DFT (r2SCAN) predicts that HfNbMnFe (space group P4mm) has a N(EF) with SOC of 0.28 per eV per atom and a cohesive energy Ec including the spin-orbit interaction of 5.08 eV/atom.